Calculated properties

1. tetragonal CaHfN2 [I4_1/amd, #141]: DFT-PBEsol volume 12.7 Å³ per atom